Computed values

NbLuS3O (C2); DFT (PBEsol) (remark: doubtful: the cell and its end members may not have kept one structure); energy of mixing ΔE<sub>mix</sub> (reference states: LuNbO<sub>4</sub> and LuNbS<sub>4</sub>, both in space group C2/c) 140.0 meV per atom